Calculated properties

Crystal	Case	Theory	r_min(O–Ta) measured from the solute [Å]	r_min(O–N) measured from the solute [Å]	O solute charge from Bader analysis [e]	Voronoi polyhedral volume of the O solute atom [Å³]
substitutional O on N sites at the (101̄1) twin boundary of WC-type TaN	optimal segregation site, A = 0.90 nm² per solute atom	r2SCAN	2.11	2.70	-1.34	11.4